Calculated properties

Task: estimate the GGA-PBEsol result for Ti-site Sc (site 1 of 2) in HfWTi2O8 [#6] (site fraction 1/8).
Answer: substitution energy -1.25 eV

Task: estimate the PET-OMat-S (machine-learned potential) result for Zr-site Sb in ordered SrZr0.5Ti0.5O3 [#87] (site fraction 1/4).
Answer: substitution energy 6.38 eV

Q: What does GGA-PBE give for Se-site P in ordered PbS0.5Se0.5 [#166] (site fraction 1/7)?
A: The substitution energy is 1.48 eV.

Q: What does PET-OMat-S (machine-learned potential) give for Ga-site Si (site 3 of 3) in ordered Ga1.5Al0.5O3 [#8] (site fraction 1/9)?
A: The substitution energy is -1.34 eV.

Q: What does LDA give for P-site Se in molybdenum phosphide [#156] (site fraction 1/18) (remark: doubtful: it includes the strain energy of another functional's geometry)?
A: The substitution energy is 1.54 eV.

Task: estimate the WC result for In-site Pb in Heusler LuAu2In (site fraction 1/8) (remark: doubtful: it includes the strain energy of another functional's geometry).
Answer: substitution energy 0.71 eV

Task: estimate the PET-MAD-S 1.6 (machine-learned potential) result for Se-site I in CuRh2Se4 [#141] (site fraction 1/16).
Answer: substitution energy 0.38 eV

Task: estimate the r²SCAN result for Si substituting for Ga in A15 Nb3Ga [Pm-3n] (1 in 8) (remark: doubtful: it includes the strain energy of another functional's geometry).
Answer: substitution energy -0.64 eV

Q: What does PBE+D3 give for O substituting for F in CaF2 [Fm-3m] (1 in 32) (remark: doubtful: it includes the strain energy of another functional's geometry)?
A: The substitution energy is 4.56 eV.

Q: What does rSCAN give for Sr-site La in ordered Ba0.75Sr0.25S [#221] (site fraction 1/4) (remark: doubtful: it includes the strain energy of another functional's geometry)?
A: The substitution energy is 0.41 eV.

Task: estimate the GGA-PBEsol result for Ta-site Ti in LiNbO3-type lithium tantalate (site fraction 1/8).
Answer: substitution energy 2.42 eV

Task: estimate the MACE-MPA-0 (machine-learned potential) result for Zn-site Al in ordered Mg0.75Zn0.25O [#221] (site fraction 1/4).
Answer: substitution energy -1.61 eV